Within DFT-LDA, a sulfur substitutional on chlorine (SCl) in Sr3SiCl2 (C2/m) (on 1 of 10 sublattice sites) (remark: doubtful: it includes the strain energy of another functional's geometry) is found to have a substitutional energy of -0.25 eV.

Within BEEF-vdW, IrNiSn4(101) (P4/mmm) (d_slab = 10.9 Å) (remark: doubtful: it includes the strain energy of another functional's geometry) is found to have a γ_surf of 0.57 J m⁻².

HfTiRu6C (F-43m) was studied in vdW-DF-cx, where its calculated electronic band gap equals 0.00 eV.

Within DFT (PBEsol), a neutral native gallium interstitial (Ga_i) in ordered GaP0.5Sb0.5 (P1) (24-atom supercell, referenced to the pure elements) (remark: doubtful) is found to have an E_f of 1.81 eV.

Within DFT (PBEsol), a thin (11-20)-oriented layer of CaZrP2 (approximately 9 Å thick, indexed in the ordered unit cell, with Mg on the outermost Ca sites) is found to have an E_vac − EF of 4.50 eV.

Within DFT (PBEsol), Rh2Pd7(10-10) (P-31m) (d_slab = 4.1 Å) is found to have a γ_surf of 2.22 J m⁻².

Within SCAN+rVV10, a nitrogen substitutional on oxygen (NO) (3-fold site) in Mg2WO5 (Cmcm) (on 1 of 30 sublattice sites) is found to have a total spin moment ms of the cell of 1 Bohr magnetons and a maximum local spin moment of 0.565 Bohr magnetons.

Neutral antisite nickel on the bromine sublattice (NiBr) in CsNiC2N2Br (I4/mmm) (simulation box of 28 atoms) was studied in BEEF-vdW (remark: doubtful: the moment doesn't fit the electron count, so bands are partly filled on this k-mesh), where its total spin moment ms of the cell equals 4.556 Bohr magnetons and its maximum local spin moment equals 1.475 Bohr magnetons.

The (101) surface of Ca3W2N6 (I4/mmm) (11.4 Å film) was studied in hybrid DFT (HSE06), where its calculated electronic band gap equals 1.29 eV.

MnPdNiAu (I-4m2) was studied in r2SCAN+rVV10 (remark: doubtful), where its density of states within about 0.4 eV of the Fermi energy equals 0.729 states/eV per atom and its maximum local spin moment equals 4.157 Bohr magnetons.

A neutral Zr vacancy (site 4 of 4) in Zr4NbCN4 (R3m) (30-atom cell) was studied in DFT (PBEsol) (remark: doubtful: it relaxed to a cell whose proportions differ from the given one's by over 8%), where its density of states within about 0.4 eV of the Fermi energy equals 0.271 states/eV per atom.

MgCuInTe3 (Cm) was studied in DFT (PBEsol), where its Debye temperature from elastic wave velocities equals 189.2 K and its direction-averaged hole mass mh (harmonic mean) equals 0.203 mₑ.

CdZn5Se4Te2 (P31m) was studied in DFT (PBEsol), where its bulk modulus equals 57 GPa.

ordered Ge0.5Si2.5N4 (I-4) was studied in hybrid DFT (HSE06), where its unit-cell edge length a equals 6.475 Å and its lattice parameter c equals 6.518 Å.

AgHg2AlS4 (Ama2) was studied in PET-OMat-S (machine-learned potential), where its bulk modulus equals 44 GPa.

An aluminum substitutional on tin (AlSn) in ordered Mg1.5Cd0.5SnO4 (C2/m) (on 1 of 4 sublattice sites) was studied in DFT (PBEsol), where its substitutional energy equals -1.66 eV.

Co7Si (Fm-3m) was studied in optB88-vdW, where its density of states within about 0.4 eV of the Fermi energy equals 1.466 states/eV per atom, its spin polarisation near the Fermi level equals -32.19 % and its maximum local spin moment equals 1.391 Bohr magnetons.

A neutral Al interstitial in Ti2Al5 (I4/mmm) (35-atom cell, Ti-rich) was studied in DFT (PBEsol), where its E_f equals 3.02 eV.

A 2D form of TaV3Te8 (R-3m) (1-layer) was studied in DFT-LDA, where its density of states within about 0.2 eV of the Fermi energy equals 0.626 states/eV per atom, its spin polarisation near the Fermi level equals 38.31 % and its maximum local spin moment equals 1.194 Bohr magnetons.

Within DFT-LDA, neutral antisite manganese on the gallium sublattice (MnGa) in Hf2Mn3Ga (R-3m) (simulation box of 24 atoms) is found to have a density of states within about 0.4 eV of the Fermi energy of 1.169 states/eV per atom and a maximum local spin moment of 0.015 Bohr magnetons.

The neutral arsenic vacancy (VAs) (next to 3 W) in ordered W0.5Mo0.5AsBr (P3m1) (simulation box of 24 atoms) was studied in r2SCAN+D3(BJ), where its mean radial shift ⟨Δr⟩ of the defect's first neighbours (negative if inward) equals -0.054 Å and its displacement d_max of the most displaced host atom equals 0.066 Å.

Within hybrid DFT (HSE06), neutral antisite lanthanum on the aluminum sublattice (LaAl) in LaCuAlSi2 (I-4m2) (25-atom supercell, referenced to the pure elements) (remark: doubtful: it includes the strain energy of another functional's geometry) is found to have an E_f of 1.83 eV.

Within HSE03, Ta2Mo2SSe6I (Pm) (close dopant pair) (remark: doubtful: the average over energy may be far from the value at the Fermi level itself, and can even change the other way) is found to have a density of states within about 0.4 eV of the Fermi energy of 0.307 states/eV per atom.

The (110) surface of Rb2AgRhCl6 (Fm-3m) (14.0 Å film) was studied in MS-B86bl, where its VBM depth below vacuum equals 5.99 eV.

Within MACE-MPA-0 (machine-learned potential), Ba4MnNi3As4N2 (P1) is found to have a ΔHf of -0.70 eV/atom.

ordered HfS0.75SeTe0.25 (P3m1) was studied in DFT (r2SCAN) (remark: doubtful: it includes the strain energy of another functional's geometry), where its ΔHf equals -1.57 eV/atom.

Within hybrid DFT (HSE06), LiBaP (P63/mmc) is found to have a ΔHf of -1.05 eV/atom.

Within hybrid DFT (HSE06), a mercury substitutional on silver (HgAg) (site 1 of 3) in CsAg3F6 (P1) (on 1 of 9 sublattice sites) (remark: doubtful) is found to have a calculated largest spacing between adjacent energy levels near the Fermi level of 2.075 eV.

VSe2N3Cl2 (P-1) was studied in PET-OMat-S+D3(BJ) (machine-learned potential), where its cell volume per atom equals 19.0 Å3/atom.

Experiment gives ZrO2 (phase not stated) a band gap of 5.8 eV (indirect). Within hybrid DFT (HSE06), ZrO2 (C2/m) is found to have a calculated electronic band gap of 6.09 eV.

Experiment gives MoSe2 (P63/mmc) a band gap of 1.1 eV (n-type). Within r2SCAN+rVV10, 2H-MoSe2 is found to have a calculated largest spacing between adjacent energy levels near the Fermi level of 0.978 eV and a calculated energy of the lowest unoccupied state relative to the highest occupied state of 0.978 eV.

Ni substituting for Rh in RhPt2Zn (Cmmm) (1 in 8) was studied in HSEsol, where its density of states within about 0.4 eV of the Fermi energy equals 0.523 states/eV per atom.